gas-phase reaction SiEt3 → SiEt2 + Et / PBE0-D3(BJ) / Si-C internuclear distance to the outgoing ligand in the undissociated reactant: 1.890 Å / total Mayer-Wiberg bond order to the leaving ligand: 0.91 / relaxed force constant of the cleaved bond, before cleavage: 258 N/m / Bader charge of the leaving ligand in the reactant: -0.68 e / De to unrelaxed fragments: 324 kJ/mol